Compound & Symmetry & Functional & Result \\
\hline
CaIn & #139 & DFT (r2SCAN) & single-axis rms displacement u_rms (Ca, 298 K) 0.116 angstrom; single-axis rms displacement u_rms (In, 298 K) 0.117 angstrom \\
CsTbCdTe3 & Cmcm & r2SCAN+rVV10 & single-axis rms displacement u_rms (Cs, 298 K) 0.161 angstrom; single-axis rms displacement u_rms (Tb, 298 K) 0.116 angstrom; single-axis rms displacement u_rms (Cd, 298 K) 0.134 angstrom; single-axis rms displacement u_rms (Te, 298 K) 0.118 angstrom \\
CaFe2Si4O12 & #5 & r2SCAN+U & single-axis rms displacement u_rms (Ca, 298 K) 0.085 angstrom; single-axis rms displacement u_rms (Fe, 298 K) 0.067 angstrom; single-axis rms displacement u_rms (Si, 298 K) 0.063 angstrom; single-axis rms displacement u_rms (O, 298 K) 0.080 angstrom \\
Na6CoSe4 & P63mc & DFT (r2SCAN) & single-axis rms displacement u_rms (Na, 298 K) 0.158 angstrom; single-axis rms displacement u_rms (Co, 298 K) 0.115 angstrom; single-axis rms displacement u_rms (Se, 298 K) 0.126 angstrom \\
Ba3AgUS6 & #167 & r2SCAN+rVV10 & single-axis rms displacement u_rms (Ag, 298 K) 0.390 angstrom; single-axis rms displacement u_rms (Ba, 298 K) 0.113 angstrom; single-axis rms displacement u_rms (U, 298 K) 0.087 angstrom; single-axis rms displacement u_rms (S, 298 K) 0.122 angstrom \\
HfFeSi & #62 & DFT (r2SCAN) & single-axis rms displacement u_rms (Hf, 298 K) 0.058 angstrom; single-axis rms displacement u_rms (Fe, 298 K) 0.065 angstrom; single-axis rms displacement u_rms (Si, 298 K) 0.064 angstrom \\
Cs2KIrO6 & #225 & DFT (r2SCAN) & single-axis rms displacement u_rms (Cs, 298 K) 0.131 angstrom; single-axis rms displacement u_rms (K, 298 K) 0.110 angstrom; single-axis rms displacement u_rms (Ir, 298 K) 0.087 angstrom; single-axis rms displacement u_rms (O, 298 K) 0.134 angstrom \\
La3BeInS7 & #173 & DFT (r2SCAN) & single-axis rms displacement u_rms (La, 298 K) 0.098 angstrom; single-axis rms displacement u_rms (Be, 298 K) 0.104 angstrom; single-axis rms displacement u_rms (In, 298 K) 0.090 angstrom; single-axis rms displacement u_rms (S, 298 K) 0.097 angstrom \\
Ba2InBiO & #11 & r2SCAN+rVV10 & single-axis rms displacement u_rms (Ba, 298 K) 0.115 angstrom; single-axis rms displacement u_rms (In, 298 K) 0.116 angstrom; single-axis rms displacement u_rms (Bi, 298 K) 0.115 angstrom; single-axis rms displacement u_rms (O, 298 K) 0.118 angstrom \\
La2Te4O11 & #15 & DFT (r2SCAN) & single-axis rms displacement u_rms (La, 298 K) 0.088 angstrom; single-axis rms displacement u_rms (Te, 298 K) 0.094 angstrom; single-axis rms displacement u_rms (O, 298 K) 0.115 angstrom \\
MgGa2TeO6 & #15 & DFT (r2SCAN) & single-axis rms displacement u_rms (Mg, 298 K) 0.082 angstrom; single-axis rms displacement u_rms (Ga, 298 K) 0.073 angstrom; single-axis rms displacement u_rms (Te, 298 K) 0.068 angstrom; single-axis rms displacement u_rms (O, 298 K) 0.086 angstrom \\
calcium zirconium trioxide & #161 & DFT (r2SCAN) & single-axis rms displacement u_rms (Ca, 298 K) 0.080 angstrom; single-axis rms displacement u_rms (Zr, 298 K) 0.059 angstrom; single-axis rms displacement u_rms (O, 298 K) 0.081 angstrom \\
Sr2AlRuO6 & #225 & DFT (r2SCAN) & single-axis rms displacement u_rms (Sr, 298 K) 0.073 angstrom; single-axis rms displacement u_rms (Al, 298 K) 0.058 angstrom; single-axis rms displacement u_rms (Ru, 298 K) 0.047 angstrom; single-axis rms displacement u_rms (O, 298 K) 0.083 angstrom \\
SmBi2O4Br & P4/mmm & DFT (r2SCAN) & single-axis rms displacement u_rms (Sm, 298 K) 0.077 angstrom; single-axis rms displacement u_rms (Bi, 298 K) 0.077 angstrom; single-axis rms displacement u_rms (O, 298 K) 0.086 angstrom; single-axis rms displacement u_rms (Br, 298 K) 0.125 angstrom \\
Sr6HoSc(BO3)6 & #148 & DFT (r2SCAN) & single-axis rms displacement u_rms (Sr, 298 K) 0.086 angstrom; single-axis rms displacement u_rms (Ho, 298 K) 0.072 angstrom; single-axis rms displacement u_rms (Sc, 298 K) 0.069 angstrom; single-axis rms displacement u_rms (B, 298 K) 0.078 angstrom; single-axis rms displacement u_rms (O, 298 K) 0.096 angstrom \\
In2CrTiF8 & P-1 & r2SCAN+U+rVV10 & single-axis rms displacement u_rms (In, 298 K) 0.155 angstrom; single-axis rms displacement u_rms (Cr, 298 K) 0.089 angstrom; single-axis rms displacement u_rms (Ti, 298 K) 0.092 angstrom; single-axis rms displacement u_rms (F, 298 K) 0.126 angstrom \\
CsTmS2 & #166 & r2SCAN+rVV10 & single-axis rms displacement u_rms (Cs, 298 K) 0.121 angstrom; single-axis rms displacement u_rms (Tm, 298 K) 0.084 angstrom; single-axis rms displacement u_rms (S, 298 K) 0.090 angstrom \\
infinite-layer SrCuO2 & P4/mmm & DFT (r2SCAN) & single-axis rms displacement u_rms (Sr, 298 K) 0.072 angstrom; single-axis rms displacement u_rms (Cu, 298 K) 0.069 angstrom; single-axis rms displacement u_rms (O, 298 K) 0.084 angstrom \\
AgNiFeF6 & #163 & r2SCAN+U & single-axis rms displacement u_rms (Ag, 298 K) 0.125 angstrom; single-axis rms displacement u_rms (Ni, 298 K) 0.108 angstrom; single-axis rms displacement u_rms (Fe, 298 K) 0.107 angstrom; single-axis rms displacement u_rms (F, 298 K) 0.135 angstrom \\
rubidium hydrogen sulphate & #14 & DFT (r2SCAN) & single-axis rms displacement u_rms (Rb, 298 K) 0.158 angstrom; single-axis rms displacement u_rms (H, 298 K) 0.192 angstrom; single-axis rms displacement u_rms (S, 298 K) 0.135 angstrom; single-axis rms displacement u_rms (O, 298 K) 0.185 angstrom \\
Sr8V6O19 & #5 & r2SCAN+U & single-axis rms displacement u_rms (Sr, 298 K) 0.079 angstrom; single-axis rms displacement u_rms (V, 298 K) 0.059 angstrom; single-axis rms displacement u_rms (O, 298 K) 0.089 angstrom \\
Sm2O2Se & #164 & DFT (r2SCAN) & single-axis rms displacement u_rms (Sm, 298 K) 0.065 angstrom; single-axis rms displacement u_rms (O, 298 K) 0.077 angstrom; single-axis rms displacement u_rms (Se, 298 K) 0.075 angstrom \\
Ag2FeScO4 & #164 & r2SCAN+U & single-axis rms displacement u_rms (Ag, 298 K) 0.103 angstrom; single-axis rms displacement u_rms (Fe, 298 K) 0.077 angstrom; single-axis rms displacement u_rms (Sc, 298 K) 0.074 angstrom; single-axis rms displacement u_rms (O, 298 K) 0.079 angstrom \\
NiIr2F9 & #150 & r2SCAN+U & single-axis rms displacement u_rms (Ni, 298 K) 0.091 angstrom; single-axis rms displacement u_rms (Ir, 298 K) 0.073 angstrom; single-axis rms displacement u_rms (F, 298 K) 0.118 angstrom \\
Ba6PtS5 & C2/m & r2SCAN+rVV10 & single-axis rms displacement u_rms (Ba, 298 K) 0.103 angstrom; single-axis rms displacement u_rms (Pt, 298 K) 0.117 angstrom; single-axis rms displacement u_rms (S, 298 K) 0.107 angstrom \\
CrSnO4 & #14 & r2SCAN+U & single-axis rms displacement u_rms (Cr, 298 K) 0.057 angstrom; single-axis rms displacement u_rms (Sn, 298 K) 0.057 angstrom; single-axis rms displacement u_rms (O, 298 K) 0.071 angstrom \\
Y2CuGe4O12 & #2 & DFT (r2SCAN) & single-axis rms displacement u_rms (Y, 298 K) 0.080 angstrom; single-axis rms displacement u_rms (Cu, 298 K) 0.093 angstrom; single-axis rms displacement u_rms (Ge, 298 K) 0.080 angstrom; single-axis rms displacement u_rms (O, 298 K) 0.105 angstrom \\
Cu2FeSiSe4 & #121 & DFT (r2SCAN) & single-axis rms displacement u_rms (Cu, 298 K) 0.127 angstrom; single-axis rms displacement u_rms (Fe, 298 K) 0.110 angstrom; single-axis rms displacement u_rms (Si, 298 K) 0.092 angstrom; single-axis rms displacement u_rms (Se, 298 K) 0.098 angstrom \\
RbDyS2 & #166 & r2SCAN+rVV10 & single-axis rms displacement u_rms (Rb, 298 K) 0.121 angstrom; single-axis rms displacement u_rms (Dy, 298 K) 0.085 angstrom; single-axis rms displacement u_rms (S, 298 K) 0.091 angstrom \\
La3BeSbS7 & #173 & DFT (r2SCAN) & single-axis rms displacement u_rms (La, 298 K) 0.104 angstrom; single-axis rms displacement u_rms (Be, 298 K) 0.108 angstrom; single-axis rms displacement u_rms (Sb, 298 K) 0.102 angstrom; single-axis rms displacement u_rms (S, 298 K) 0.107 angstrom \\
NaYMgWO6 & #4 & DFT (r2SCAN) & single-axis rms displacement u_rms (Na, 298 K) 0.112 angstrom; single-axis rms displacement u_rms (Y, 298 K) 0.067 angstrom; single-axis rms displacement u_rms (Mg, 298 K) 0.070 angstrom; single-axis rms displacement u_rms (W, 298 K) 0.056 angstrom; single-axis rms displacement u_rms (O, 298 K) 0.079 angstrom \\
PrVO4 & I41/amd & DFT (r2SCAN) & single-axis rms displacement u_rms (Pr, 298 K) 0.074 angstrom; single-axis rms displacement u_rms (V, 298 K) 0.073 angstrom; single-axis rms displacement u_rms (O, 298 K) 0.103 angstrom \\